## bare TiN(100) surface, reaction Ru(dmbd)(CO)3 → Ru(dmbd)(CO)2* + CO* (Ru(dmbd)(CO)3 = tricarbonyl(2,3-dimethylbutadiene)ruthenium) at a full inhibitor layer of acetylacetone (enol) (bound by Hacac → C5H7O2* + ½ H2; 3.4 per nm²), less one molecule per cell,, 1.78 nm² supercell
rev-vdW-DF2//r²SCAN+rVV10 results
remark: not checked against measurements
transition-state energy (relative to the separated reactants): 1.13 eV
shift of the transition-state energy by the inhibitor (inhibited less uninhibited surface, each at its best site): 1.70 eV
reaction energy (from the separated reactants to the adsorbed products): -0.01 eV

## gaseous SnCl2(SMe2)⁺, doublet, cation of: dichloro(dimethyl sulfide)tin
ωB97X-D3(BJ) results
shortest Sn-Cl distance (center to ligand): 2.284 Å
longest Sn-Cl distance (center to ligand): 2.294 Å
Sn-S distance: 2.542 Å
Cl-Sn-Cl angle: 111 degrees
smallest Cl-Sn-S angle: 99 degrees
largest Cl-Sn-S angle: 100 degrees

## *CCH2CHC → *CCHCHC + *H over Rh(211)
harmonic transition-state theory on rev-vdW-DF2 results
remark: this method missed its lab check on barriers
log10 of the forward rate constant in s⁻¹ (200 °C): 8.0
log10 of the forward rate constant in s⁻¹ (300 °C): 8.9
log10 of the forward rate constant in s⁻¹ (400 °C): 9.6
log10 of the backward rate constant in s⁻¹ (300 °C, per site at unit coverages): 4.8

## amorphous form of In2O3, O atom (bonded to 4 In; 3.84 Å from the defect) at an O vacancy (charge +2; the missing O was bonded to 3 In; nearest metals In at 2.1 Å, In at 2.5 Å, In at 3.3 Å, In at 3.4 Å and In at 3.5 Å)
r2SCAN meta-GGA results
remark: such values missed their lab check; a learned potential made the glass; includes a lasting rearrangement of the glass
quadrupole coupling C_Q of ¹⁷O: -3.37 MHz
field-gradient asymmetry η: 0.46

## gaseous InHI2⁻, doublet, anion of: hydridodiiodoindium
ωB97X-D3(BJ) results
Hirshfeld charge on the In atom: 0.04 e
Hirshfeld charge on the H atom: -0.19 e
Hirshfeld charge on each I atom: -0.43 e
Hirshfeld spin population on the In atom: 0.67
Hirshfeld spin population on the H atom: 0.12
Hirshfeld spin population on each I atom: 0.11

## single gas-phase pair of neutral Ru and Sn atoms, zero of energy at infinitely separated atoms, lowest electronic state obtained
scalar-relativistic CCSD(T) results
remark: not checked against measurements
interaction energy (1 Å apart): 244.3 eV
interaction energy (1.1 Å apart): 159.9 eV
interaction energy (1.2 Å apart): 104.5 eV
interaction energy (1.3 Å apart): 67.79 eV
interaction energy (1.4 Å apart): 43.32 eV
interaction energy (1.5 Å apart): 28.05 eV

## single gas-phase pair of neutral Ne and La atoms, zero of energy at infinitely separated atoms, lowest electronic state obtained
scalar-relativistic Hartree-Fock results
remark: not checked against measurements
interaction energy (0.5 Å apart): 1060.6 eV
interaction energy (0.6 Å apart): 625.1 eV
interaction energy (0.7 Å apart): 383.5 eV
interaction energy (0.8 Å apart): 233.4 eV
interaction energy (0.9 Å apart): 143.8 eV
interaction energy (1 Å apart): 91.42 eV

## the reaction Ru(CH2CHCHCH2)(CO)* → Ru(CH2CHCHCH2)* + CO* on Ru(0001)
RPBE//rev-vdW-DF2 results
remark: this method puts whole depositions too far uphill
reaction energy (each species adsorbed separately): -0.14 eV